Simulation summary

crystal  case  theory  remark  photoluminescence linewidth at 0 K for recombination of a conduction-band electron with the defect in charge state +1 [eV]
monoclinic HfO$_{2}$  Ba$_{Hf}$–V$_{O}$ complex, on the O site with 3 Hf neighbours at a mean 2.08 Å, net spin 1 μB at charge +1 and 0 μB at charge 0  HISS  one charge is never the lowest (negative U); such values missed their lab check  0.59